When the reaction O-H* + AlMe3 → O-AlMe2* + CH4 (first ligand exchange) on α-SiO2(10-10) quartz with 7.6 vicinal Si–OH per nm² (1.31 nm² slab cell) is calculated with r2SCAN+rVV10, the length of the new Al-O bond in the product is 1.80 Å.